DFT results

formula  space group  case  functional  remark  ionisation energy [eV]  lab value
Cs$_{2}$PdPt$_{2}$Se$_{4}$(110) surface  No. 69  5.7 Å thick layer  rev-vdW-DF2  doubtful: the cells may differ in a second way, such as a distortion that only some of them made, so their differences needn't come from the stated change  3.6  -
GaTeCl  No. 58  two-dimensional (2D) nanosheet, N = 2 layers  HSE06@PBE  -  7.0  -
MgCdSSe(11$\bar{2}$0) surface  No. 156  6.2 Å thick layer  DFT (PBEsol)  -  6.0  -
ordered Mg$_{0.5}$Zn$_{0.5}$Se(11$\bar{2}$0) surface  No. 160  16.6 Å thick layer  DFT (PBEsol)  -  5.9  -
tetragonal SnO  -  two-dimensional (2D) nanosheet, N = 2 layers  rev-vdW-DF2  -  4.8  SnO (P4/nmm): ionisation energy = 4.65 eV (film, p-type, measured in air, photoelectron spectroscopy in air)
ordered AlP$_{0.5}$As$_{0.5}$(11$\bar{2}$0) surface  No. 160  3.9 Å thick layer  PBE+D3(BJ)  -  5.7  -
WSSe  -  neutral sulfur vacancy in a sheet, 36-site supercell  DFT (PBEsol)  doubtful  5.1  -
ordered Sn$_{0.5}$Si$_{0.5}$O$_{2}$(010) surface  No. 14  6.8 Å thick layer  PBEsol+D3  -  7.7  -